Computed values

gas-phase dissociative ionization e⁻ + HfH(NMe2) → Hf(NMe2) + H⁺ + 2 e⁻ by r2SCAN-D4//ωB97X-D3(BJ) (remark: not checked against measurements; the spin-orbit correction may lower a closed shell slightly too much) -> thermochemical threshold energy at 0 K 16.57 eV
gas-phase dissociative ionization e⁻ + GeCl2(NMe3) → GeCl2⁺ + NMe3 + 2 e⁻ by PBE0-D3(BJ)//ωB97X-D3(BJ) (remark: not checked against measurements) -> thermochemical threshold energy at 0 K 11.19 eV
gas-phase electron-impact dissociative ionization e + CrO2F2 → CrOF2⁺ + O + 2e by B2GP-PLYP-D3(BJ)//ωB97X-D3(BJ) (remark: not checked against measurements; the double hybrid and the other functionals disagree) -> thermochemical threshold energy at 0 K 16.36 eV
the gas-phase dissociative electron attachment e⁻ + Si(O)HBr → SiOBr + H⁻ by CCSD(T)//ωB97X-D3(BJ) (remark: not checked against measurements) -> thermochemical threshold energy at 0 K 2.77 eV
gas-phase dissociative ionization e⁻ + GeMe3(dmae) → GeMe3⁺ + dmae + 2 e⁻, dmae: 2-dimethylaminoethoxo by PBE0-D3(BJ)//ωB97X-D3(BJ) (remark: not checked against measurements) -> thermochemical threshold energy at 0 K 9.99 eV
gas-phase DEA channel GaH(NH2) + e⁻ → GaH⁻ + NH2 by r2SCAN-D4//ωB97X-D3(BJ) (remark: not checked against measurements) -> thermochemical threshold energy at 0 K 1.97 eV
gas-phase dissociative electron attachment e⁻ + TiCpH → TiCp⁻ + H by B2GP-PLYP-D3(BJ)//ωB97X-D3(BJ) (remark: not checked against measurements; a ground state's spin is unsure) -> thermochemical threshold energy at 0 K 2.67 eV
dissociative electron ionisation of an isolated SiCl2(NH3) molecule giving neutral SiCl(NH3), Cl⁺ and 2 outgoing electrons by B2GP-PLYP-D3(BJ)//ωB97X-D3(BJ) (remark: not checked against measurements) -> thermochemical threshold energy at 0 K 17.29 eV
gas-phase ion-pair formation e⁻ + Me2NNH2 → (CH3)2NNH⁺ + H⁻ + e⁻, parent molecule: 1,1-dimethylhydrazine by ωB97M-V//ωB97X-D3(BJ) (remark: not checked against measurements) -> thermochemical threshold energy at 0 K 9.12 eV
ionizing electron–Si(NH2)3 collision producing Si(NH2)2 + NH2⁺ + 2e in the gas phase by PBE0-D3(BJ)//ωB97X-D3(BJ) (remark: not checked against measurements) -> thermochemical threshold energy at 0 K 13.57 eV
the gas-phase dissociative electron attachment e⁻ + POF2 → PF2⁻ + O by B2GP-PLYP-D3(BJ)//ωB97X-D3(BJ) (remark: not checked against measurements) -> thermochemical threshold energy at 0 K 4.41 eV
the gas-phase dissociative ionization e⁻ + Co(CO)(NO)(PH3) → Co(CO)(PH3)⁺ + NO + 2 e⁻ by PBE0-D3(BJ)//ωB97X-D3(BJ) (remark: not checked against measurements) -> thermochemical threshold energy at 0 K 7.94 eV
gas-phase ion-pair formation e⁻ + HfCpCl → HfCl⁺ + Cp⁻ + e⁻ by CCSD(T)//ωB97X-D3(BJ) (remark: not checked against measurements; a ground state's spin is unsure) -> thermochemical threshold energy at 0 K 9.84 eV
gas-phase dissociative ionization e⁻ + Ph → C6H4⁺ (SMILES c1ccccc#1) + H + 2 e⁻, parent molecule: phenyl radical by CCSD(T)//ωB97X-D3(BJ) (remark: not checked against measurements) -> thermochemical threshold energy at 0 K 12.99 eV
the gas-phase dissociative electron attachment e⁻ + Ti(OEt)2 → Ti(OEt)⁻ + OEt by r2SCAN-D4//ωB97X-D3(BJ) (remark: not checked against measurements; a structure keeps a stray imaginary mode) -> thermochemical threshold energy at 0 K 4.24 eV
the gas-phase ion-pair formation e⁻ + HfCp2(OH) → HfCp2⁺ + OH⁻ + e⁻ by PBE0-D3(BJ)//ωB97X-D3(BJ) (remark: not checked against measurements) -> thermochemical threshold energy at 0 K 9.07 eV
gas-phase dissociative ionization e⁻ + GaF3(OMe2) → GaF3⁺ + Me2O + 2 e⁻ by r2SCAN-D4//ωB97X-D3(BJ) (remark: not checked against measurements) -> thermochemical threshold energy at 0 K 14.79 eV
gas-phase Pt(CO)3⁺ production via e⁻ + Pt(CO)4 → Pt(CO)3⁺ + CO + 2e⁻ by ωB97M-V//ωB97X-D3(BJ) (remark: not checked against measurements; far from the other functionals) -> thermochemical threshold energy at 0 K 8.98 eV
dissociative electron attachment to gas-phase SiH2ClBr yielding SiH2Br⁻ + Cl by B2GP-PLYP-D3(BJ)//ωB97X-D3(BJ) (remark: not checked against measurements) -> thermochemical threshold energy at 0 K 2.71 eV
the gas-phase dissociative ionization e⁻ + Si(tBu)F3 → SiF3 + tBu⁺ + 2 e⁻ by B2GP-PLYP-D3(BJ)//ωB97X-D3(BJ) (remark: not checked against measurements) -> thermochemical threshold energy at 0 K 10.57 eV
gas-phase dissociative electron attachment e⁻ + InMe2I → InMe2 + I⁻ by r2SCAN-D4//ωB97X-D3(BJ) (remark: not checked against measurements) -> thermochemical threshold energy at 0 K 0.15 eV
ionizing electron–Ni(NH2)2 collision producing Ni(NH2) + NH2⁺ + 2e in the gas phase by PBE0-D3(BJ)//ωB97X-D3(BJ) (remark: not checked against measurements) -> thermochemical threshold energy at 0 K 14.43 eV
dissociative electron ionisation of an isolated NBr3 molecule giving neutral NBr2, Br⁺ and 2 outgoing electrons by B2GP-PLYP-D3(BJ)//ωB97X-D3(BJ) (remark: not checked against measurements) -> thermochemical threshold energy at 0 K 12.84 eV
electron-impact ion-pair formation from gas-phase GeHFCl giving GeHF⁺ and Cl⁻ by r2SCAN-D4//ωB97X-D3(BJ) (remark: not checked against measurements) -> thermochemical threshold energy at 0 K 8.86 eV